First-principles data

| crystal | space group | theory | average volume per atom [Å^3/atom] |
|---|---|---|---|
| AlZnPSe | R3m, no. 160 | WC | 21.3 |
| TeS2 (tellurium disulfide) | C2, no. 5 | rev-vdW-DF2 | 25.7 |